Calculated properties

According to non-SCC DFTB (tight binding), SiO2 (space group P6222) (-1% uniaxial strain along [0001]) has an energy relative to the unstrained cell of 0.388 meV/atom and a uniaxial stress, positive in tension of -0.945 GPa.

At the PET-OMat-S (machine-learned potential) level, V$_4$CN$_3$ (space group Pm$\bar{3}$m) (uniaxially strained by -1.2% along [001]) shows an energy relative to the unstrained cell of 2.241 meV/atom and a uniaxial stress, positive in tension of -6.767 GPa.

At the PBEsol level, cubic K$_2$SnBr$_6$ (under biaxial strain of +1.5% in the (001) plane, other dimensions fixed) shows an energy relative to the unstrained cell of 1.032 meV/atom and a mean in-plane stress, positive in tension of 0.410 GPa.

According to PBE, ordered Ga$_{0.5}$Al$_{0.5}$P (space group R3m) ((0001) biaxial strain, ε = -1.5%) has an energy relative to the unstrained cell of 5.172 meV/atom and a mean in-plane stress, positive in tension of -2.673 GPa.

At the PET-MAD-S 1.6 (machine-learned potential) level, Pb2SnHgTe4 (lead tin mercury telluride) (space group P4/mmm, tetragonal) ((110) biaxial strain, ε = +4.5%) shows an energy relative to the unstrained cell of 32.58 meV/atom and a mean in-plane stress, positive in tension of 3.135 GPa.

At the MACE-MPA-0 (machine-learned potential) level, ordered In$_{0.5}$Al$_{1.5}$O$_3$ (space group R3) (under biaxial strain of +1.5% in the (10$\bar{1}$0) plane, other dimensions fixed) shows an energy relative to the unstrained cell of 6.214 meV/atom and a mean in-plane stress, positive in tension of 6.529 GPa.

According to PET-OMAD-S (machine-learned potential), MgZnSi2N4 (space group P21) (-0.75% biaxial strain in the (001) plane) has an energy relative to the unstrained cell of 1.220 meV/atom and a mean in-plane stress, positive in tension of -2.477 GPa.

According to PET-OMAD-S (machine-learned potential), A15 V$_3$Ge (space group Pm$\bar{3}$n) (uniaxially strained by +2% along [111]) has an energy relative to the unstrained cell of 2.747 meV/atom and a uniaxial stress, positive in tension of 3.436 GPa.

At the PBEsol level, LaPd$_2$ (space group P6/mmm) ((0001) biaxial strain, ε = +2%) (remark: doubtful) shows an energy relative to the unstrained cell of 9.579 meV/atom.

According to rigid-ion Morse (force field), Mg$_2$ZnO$_3$ (space group C2/m) ((001) biaxial strain, ε = -0.75%) has an energy relative to the unstrained cell of 1.196 meV/atom and a mean in-plane stress, positive in tension of -2.749 GPa.

According to PBEsol, InAlPBi (space group R3m) ((0001) biaxial strain, ε = -1.5%) has an energy relative to the unstrained cell of 4.611 meV/atom and a mean in-plane stress, positive in tension of -1.764 GPa.

At the PBE+D3(BJ) level, LiHS (space group Pmc2$_1$) (uniaxially strained by -3% along [010]) shows an energy relative to the unstrained cell of 2.349 meV/atom and a uniaxial stress, positive in tension of -1.575 GPa.

According to PET-MAD-S 1.6 (machine-learned potential), ordered In$_{0.5}$Ga$_{0.5}$Bi (space group R3m) ((0001) biaxial strain, ε = +0.8%) has an energy relative to the unstrained cell of 1.091 meV/atom and a mean in-plane stress, positive in tension of 0.613 GPa.

At the PBEsol level, YAlO3 (space group R32) (+1.2% uniaxial strain along [1-100]) shows an energy relative to the unstrained cell of 1.108 meV/atom and a uniaxial stress, positive in tension of 2.621 GPa.

According to LDA, NaGe$_5$ (space group P$\bar{4}$2$_1$m) (uniaxially strained by -1% along [110]) (remark: doubtful) has an energy relative to the unstrained cell of 0.969 meV/atom.

At the EAM (force field) level, TaMo (space group Cmmm) (under +1.2% shear between [100] and [010]) shows an energy relative to the unstrained cell of 0.786 meV/atom and a shear stress of 1.262 GPa.

At the RPBE level, PbSn2SSe2 (space group P-3m1) (-3.6% biaxial strain in the (11-20) plane) shows an energy relative to the unstrained cell of 22.52 meV/atom and a mean in-plane stress, positive in tension of -3.636 GPa.

According to MACE-MPA-0 (machine-learned potential), HfZrTi2O8 (space group I-4) (-2.4% biaxial strain in the (001) plane) has an energy relative to the unstrained cell of 17.55 meV/atom and a mean in-plane stress, positive in tension of -10.82 GPa.

At the GFN1-xTB (tight binding) level, α-Si$_3$N$_4$ (space group P31c) ((11$\bar{2}$0) biaxial strain, ε = +0.5%) shows an energy relative to the unstrained cell of 0.647 meV/atom and a mean in-plane stress, positive in tension of 1.757 GPa.

At the PET-OMat-S (machine-learned potential) level, CrMoN$_2$ (space group P3m1) ((0001) biaxial strain, ε = -0.5%) shows an energy relative to the unstrained cell of 0.855 meV/atom and a mean in-plane stress, positive in tension of -3.110 GPa.

According to MACE-MPA-0 (machine-learned potential), SiGe (space group P-6m2) (-1% biaxial strain in the (10-10) plane) has an energy relative to the unstrained cell of 2.325 meV/atom and a mean in-plane stress, positive in tension of -1.733 GPa.

According to PET-OMat-S (machine-learned potential), ordered In$_{0.75}$Ga$_{0.25}$N (space group P3m1) ([0001] axis strained by +1.6%, remaining dimensions unchanged) has an energy relative to the unstrained cell of 2.793 meV/atom and a uniaxial stress, positive in tension of 3.745 GPa.

At the GFN1-xTB (tight binding) level, ordered Sn$_{0.25}$Ge$_{0.75}$ (space group P3m1) ((11$\bar{2}$0) biaxial strain, ε = +1%) shows an energy relative to the unstrained cell of 1.822 meV/atom and a mean in-plane stress, positive in tension of 1.099 GPa.

According to PBE, CuPt-ordered GaP$_{0.5}$As$_{0.5}$ ([0001] axis strained by +3%, remaining dimensions unchanged) has an energy relative to the unstrained cell of 8.249 meV/atom and a uniaxial stress, positive in tension of 4.045 GPa.